DFT results

β-Y2Si2O7 (C2/m), -2% biaxial strain in the (001) plane by r²SCAN → longest Y bond length in the first coordination shell 2.285 angstrom, lattice strain Δd/d0 of the (001) planes 2.284 %
Na6TePo2 (Immm) by r²SCAN → εs 7.4
hexagonal PbCuLa (P63mc), on the lattice of LaAgPb by r²SCAN → lowest zone-centre optic mode frequency (negative when imaginary) 62.69 1/cm
trigonal Zn4HgMg3Te8 (P3m1) by PBE0-1/3 → calculated minimum direct energy gap 2.643 eV
rhombohedral Al2GaInN4 (R3m) by PBEsol → electron effective mass 0.18 mₑ
hexagonal AlRbSi (P-6m2) by WC → calculated bandgap energy 0.33 eV
tetragonal ordered CdS0.2Se0.8 (I-4m2) by PBEsol (remark: without LO-TO splitting) → ω_max(Γ) 259 1/cm
RbNaS (P4/nmm), +1% uniaxial strain along [001] by LDA → ΔE vs. the undeformed cell 0.205 meV/atom, uniaxial stress (tension positive) 0.250 GPa
Sn4GeSi3 (R3m) by r²SCAN (remark: doubtful) → mean density of states in a window of roughly ±0.2 eV centred on EF 0.165 states/eV per atom
hexagonal AlGaHf4N2 (P-6m2), on the lattice of Ti4GaAlN2 by PBEsol → basal-plane resistivity due to electron-phonon scattering at room temperature 14.95 micro-ohm cm, ρph(300 K) along c 20.86 micro-ohm cm, λep 0.282, 300 K electron mean free path 10.13 nm
tetragonal Pb2Fe (P42/mnm) by AM05+SOC (remark: not the ground state) → calculated bandgap energy 0.00 eV
Ag2InGaO4 (Pmma) by PBEsol (remark: without LO-TO splitting) → ω_max(Γ) 658 1/cm
triclinic Ag5Zn3Y2Ba2 (P1) by LDA (remark: doubtful: it includes the strain energy of another functional's geometry) → mixing enthalpy with respect to Immm BaYZn4 and Immm BaYAg4 -18.16 meV/atom
RbCrF6 (R-3), -1.2% biaxial strain in the (0001) plane by r²SCAN (remark: without LO-TO splitting) → ω_max(Γ) 663 1/cm
BaNiSnGe2 (I4mm) by PBEsol → product of resistivity and electron mean free path in the ab plane 13.93 10⁻¹⁶ Ω m², c-axis resistivity scaling figure of merit (ρ0λ) 22.43 10⁻¹⁶ Ω m², Poisson's ratio νH in the Hill approximation 0.267, speed of sound (longitudinal, polycrystalline) 4.260 km/s, polycrystalline transverse sound velocity 2.403 km/s, Debye temperature from elastic wave velocities 286.6 K
orthorhombic VGaO4 (Cmcm) by PBEsol → polycrystalline transverse sound velocity 3.613 km/s, Debye temperature from elastic wave velocities 529.5 K
orthorhombic ordered SrS0.25Se0.75 (Pmmm) by PBEsol → εs 11.7
trigonal Ga2ZnAu2La (P-3m1) by HSE06 → calculated bandgap energy 0.00 eV
orthorhombic MoHfGe (Pnma), -0.5% biaxial strain in the (010) plane by r²SCAN (remark: without LO-TO splitting) → ω_max(Γ) 312 1/cm
trigonal Zn5MgO6 (P-3m1) by PBEsol → formation energy from the elements -1.59 eV/atom
trigonal ZrTiY (P3m1) by r²SCAN → calculated bandgap energy 0.00 eV
trigonal SnK2F6 (P-31m) by r²SCAN+D3(BJ)-ATM → formation energy from the elements -2.98 eV/atom
trigonal SnSrSeO6 (P312) by r²SCAN → average volume per atom 13.7 Å^3/atom
monoclinic PtSn2HfS8 (C2/m), +3% biaxial strain in the (100) plane by HSE06 (remark: without LO-TO splitting) → ω_max(Γ) 340 1/cm
trigonal Sn4GeS4Se6 (P3m1) by optB88-vdW → average volume per atom 25.1 Å^3/atom
monoclinic ordered MgSe0.75Te0.25 (Cm) by PBEsol0 → calculated minimum direct energy gap 3.491 eV
Ba4N2BrI (R-3m) by PBEsol → K0 42 GPa
In2Al3As2Sb3 (R3m) by HSE06 (remark: doubtful: the gap is so narrow that the bands may be inverted) → electron effective mass 0.06 mₑ
Ba4SbP (P4/mmm) by LDA → mean density of states in a window of roughly ±0.2 eV centred on EF 0.738 states/eV per atom
tetragonal MnYSi (P4/nmm) by HSE06 (remark: doubtful; without LO-TO splitting) → ω_max(Γ) 279 1/cm
orthorhombic GaInZn2Ag4 (Cmmm) by rev-vdW-DF2 (remark: doubtful: it includes the strain energy of another functional's geometry) → formation energy from the elements 0.02 eV/atom
magnesite (MgCO3) (R-3c), +1.5% biaxial strain in the (0001) plane by WC → mh* (harmonic average over directions) 3.123 mₑ, ΔE vs. the undeformed cell 3.544 meV/atom, direction-averaged in-plane stress σip (positive for tension) 3.963 GPa